Formula	Symmetry	Case	Method	Remark	Result	lab value
C54 TiSi2	Fddd	Si-site Sb, 6.25% Sb doping, +2.4% biaxial strain in the (001) plane	PBE	-	density of states within about 0.4 eV of the Fermi level 0.342 states/eV per atom	-
Be4Se3S	P-43m	-	PW91	doubtful: it includes the strain energy of another functional's geometry	energy of mixing from BeSe and BeS in the F-43m structure 11.25 meV/atom	-
Ag10Cu2Sn3Sb	Pm	neutral Sb antisite on the Sn site (site 3 of 3), periodic cell with 32 atoms	r2SCAN	-	density of states within about 0.4 eV of the Fermi level 0.229 states/eV per atom	-
MgZnSi2O6	R3	-	revPBE+D3	-	mean electron effective mass 0.35 m_e	-
Co3Ni3P4	Pmm2	neutral P-on-Co antisite (site 2 of 2), 30-atom cell, from the pure elements	r2SCAN	-	formation energy 2.9 eV	-
TlBi	F-43m	(110) surface, 4.8 Å film	PET-OMat-S (machine-learned potential)	-	surface energy 0.1 J/m2	-
D0a MoNi3(100)	-	slab thickness = 8.5 Å	PW91	-	work function 4.8 eV	-
ZrTi2N3	Immm	-	PET-OMAD-S (machine-learned potential)	-	shear modulus (Hill average) 140.0 GPa; Young's modulus (Hill average) 355.6 GPa	-
TiMoN2	P-3m1	neutral Mo antisite on the Ti site, 36-atom cell, μ_i = μ_i(pure element)	PBEsol	-	formation energy 1.8 eV	-
Ge2Bi2InGaSe8	-	sheet	r2SCAN	doubtful	electron affinity 5.0 eV	-
Sn2SSe	P21/m	atomically thin sheet, 1L nanosheet	PBE0@PBE	-	calculated smallest direct gap 2.042 eV	-
argutite (GeO2)	-	(100)-oriented surface, slab thickness = 8.9 Å	PBEsol	-	mean distance to the nearest neighbour 1.855 Å; distance between the film's outermost nuclei 8.592 Å; shortest distance between two atoms 1.823 Å	-
ZnSiO3	R3c	-	r2SCAN	-	mean electron effective mass 0.34 m_e	-
Cd2Zn3S3Se2	R3m	-	PBE	-	calculated smallest direct gap 1.223 eV	-
HgTe(100)	I-4m2	slab thickness = 11.8 Å	PBE	-	density of states within about 0.2 eV of the Fermi level 0.324 states/eV per atom	-
NaBiAsBr	R3m	neutral Bi vacancy, 28-atom cell, μ_i = μ_i(pure element)	r²SCAN+D3(BJ)	-	formation energy 3.0 eV	-
Cd2Zn2S3Se	P3m1	Cd-site Au (next to 1 S and 3 Se), on 1 of 8 sublattice sites	PBEsol	-	lattice constant a 3.939 Å; lattice constant c 13.30 Å; change in volume per atom -1.041 %	-
NaLuS2(11-20)	R-3m	slab thickness = 3.8 Å	LDA	-	mean distance to the nearest neighbour 2.539 Å; distance between the film's outermost nuclei 2.147 Å; shortest distance between two atoms 2.477 Å	-
GaAl3O6	Cm	neutral O vacancy (site 5 of 6), periodic cell with 30 atoms	PBE	-	mean outward shift of the defect site's first shell of neighbours -0.033 Å; largest shift of a host atom 0.401 Å	-
NiAs-type ScTe	P63/mmc	S substituting for Te, under +1% of biaxial strain in the (0001) plane, 5.56% S	r2SCAN	-	density of states within about 0.4 eV of the Fermi level 0.712 states/eV per atom	-
Au4Ag	C2/m	-	PBEsol	-	lattice constant a 9.574 Å; lattice constant b 2.905 Å; lattice constant c 7.077 Å; density 17.36 g/cm³; mean distance to the nearest neighbour 2.880 Å; β of the conventional cell 119.4 °	-
BaH2	Pnma	(010) surface, 10.3 Å film	PBE	-	electron affinity 1.0 eV	-
Ga3NSb2	I-4m2	(100) surface, 7.8 Å film	PBEsol	-	calculated band gap 0.0 eV	-
RbLiCu2Te2	P-3m1	neutral Cu-on-Li antisite, 24-atom cell, from the pure elements	PBE	-	formation energy 1.6 eV	-
zinc blende AlSb(110)	-	slab thickness = 4.4 Å	PBEsol	-	calculated smallest direct gap 1.509 eV	bulk AlSb (F-43m): smallest direct gap = 2.22 eV (300 K)
CuIn2Al3O8	P1	In-site Ga (site 2 of 2), on 1 of 4 sublattice sites	RPBE	doubtful: it includes the strain energy of another functional's geometry	substitution energy -0.6 eV	-
cubic BaF2	Fm-3m	neutral F vacancy, supercell size: 24 atoms, chemical potential limit: F-rich	SevenNet-0 (machine-learned potential)	-	formation energy 5.2 eV	-
BaTiO3	P4mm	O-site F (5-fold site), (001)-oriented, in-plane biaxial strain of -2.4%, 1 of 18 sites doped	PBE	-	calculated widest gap near the Fermi level 1.900 eV; calculated gap between filled and empty levels 0.000 eV	undoped BaTiO3 (tetragonal, P4mm): band gap = 3.3 eV
SeS3	P3121	-	r²SCAN+D3(BJ)	doubtful: it includes the strain energy of another functional's geometry	energy of mixing from Se and S in the P3121 structure 27.83 meV/atom	-
hexagonal TaB2	-	-	r2SCAN	-	highest zone-centre vibration of the computed cell 802.0 cm⁻¹	-
fluorite-type CoSi2	Fm-3m	neutral Co-on-Si antisite, 24-atom cell	LDA	-	density of states within about 0.4 eV of the Fermi level 0.405 states/eV per atom	-
W2S3Se	Cm	sheet, 3 layers	LDA	doubtful	electron affinity 3.8 eV	-